Crystal, Symmetry, System, Theory, Remark, Result
CuIn3As2S2, P-4m2, with the lattice vectors of CuIn3P2S2, r2SCAN meta-GGA, -, average distance from each atom to its closest neighbor 2.452 Å; As-site bond length averaged over the 4 nearest neighbours 2.570 Å
KFeI4, P-4, -, r²SCAN50, -, net magnetic moment μ 0.00 μB/atom
CsNbOBrCl3, P1, on the lattice of CsVOBrCl3, r2SCAN meta-GGA, -, computed smallest valence-to-conduction band gap at the same k-point 2.379 eV
ordered Ga0.625Al0.375As, P3m1, -, DFT (PBEsol), without LO-TO splitting, highest optical phonon frequency at Γ 377 cm-1